First-principles data

PdCu2F5 (space group C2/m) by r²SCAN (remark: doubtful: the average over energy may be far from the value at the Fermi level itself, and can even change the other way) => density of states within about 0.2 eV of the Fermi energy 0.432 states/eV per atom
ZrNiGe (space group P4/nmm), pressurized to 10 GPa by optPBE-vdW => density of states within about 0.2 eV of the Fermi energy 0.486 states/eV per atom
La3B2C2O2 (space group C2/m) by LDA => density of states within about 0.2 eV of the Fermi energy 0.281 states/eV per atom
HoFe3Zn2 (space group P6/mmm) by GGA-PBEsol (remark: doubtful) => density of states within about 0.2 eV of the Fermi energy 1.528 states/eV per atom
NbS2 (space group R-3m), +1.2% biaxial strain in the (0001) plane by SCAN+rVV10 => density of states within about 0.2 eV of the Fermi energy 0.644 states/eV per atom, mean carrier speed at the Fermi energy 4.304 10⁵ m/s
Mo3Co2Cu3 (space group P-62m) by r²SCAN => density of states within about 0.2 eV of the Fermi energy 0.981 states/eV per atom
NbWIr6 (space group P-6m2) by LAK => density of states within about 0.2 eV of the Fermi energy 0.429 states/eV per atom
Zr2PdCu3Al2 (space group P3m1) by SOGGA => density of states within about 0.2 eV of the Fermi energy 0.412 states/eV per atom